Computed values

Q: What does r2SCAN+U give for Cs2NiU3O12 (R-3m)?
A: The electron density of states mass is 31 m_e, the effective density of conduction states at 300 K is 4.3e+21 per cm³, the distance to the next conduction band is 0.00 eV, the hole mass is 3.3 m_e, the hole density of states mass is 5.9 m_e and the effective density of valence states at 300 K is 3.6e+20 per cm³.